DFT results

Al on Si's site next to a vacancy of C in 3C-SiC (F-43m) (3C polytype, charge 0, spin 1/2, about Cs symmetry, nucleus: Si with 4 C at 1.88 to 1.90 Å, 3.04 Å from the atom with the most spin) was studied in HSE06 (remark: the isotropic part lacks core polarization), where its Si-29 contact hyperfine constant equals -18.0 MHz and its ²⁹Si anisotropic HFCC A_aniso (A∥ = A_iso + 2A_aniso) equals -1.70 MHz.

Within PBEsol on HSE06 geometries, a Bi_{Si}-V_{Si} pair in Si-I (charge 0, spin 1/2, about Cs symmetry, nucleus: Si with 4 Si at 2.36 Å, 6.66 Å from the atom with the most spin) (remark: the ground state is unsure; may be spin-contaminated; rough, as it's sensitive to the k-mesh; the isotropic part lacks core polarization) is found to have a Si-29 contact hyperfine constant of 5.82 MHz and a ²⁹Si anisotropic HFCC A_aniso (A∥ = A_iso + 2A_aniso) of 1.34 MHz.